Simulation summary

Formula & Space group & System & Functional & Remark & Result \\
\hline
Ir2RhAl3 & P4/mmm & - & vdW-DF & - & density of states within about 0.4 eV of the Fermi level 0.303 states/eV per atom \\
CrPt₇ & P1̄ & - & HSE06 hybrid DFT & - & density of states within about 0.4 eV of the Fermi level 0.729 states/eV per atom; spin polarisation near the Fermi level 33.07 %; largest spin moment on one atom 3.284 μB \\
Ti₄C₃Bi & R3̄m & neutral point defect V(Bi), supercell of 32 atoms & DFT (PBEsol) & doubtful: the average over energy may be far from the value at the Fermi level itself, and can even change the other way & density of states within about 0.4 eV of the Fermi level 0.543 states/eV per atom \\
Sr₂CaPt₇Al₂ & R3̄m & point defect Cd(Al), with 12.5% cadmium & BEEF-vdW & - & density of states within about 0.4 eV of the Fermi level 0.419 states/eV per atom \\